Calculated properties

CdHg3S4 in P-43m
functional: GGA-PBEsol
cell volume per atom: 25.2 Å^3/atom

KNa2LaI6 in R3, +0.5% biaxial strain in the (0001) plane
functional: PET-MAD-S 1.6 (machine-learned potential)
cell volume per atom: 43.2 Å^3/atom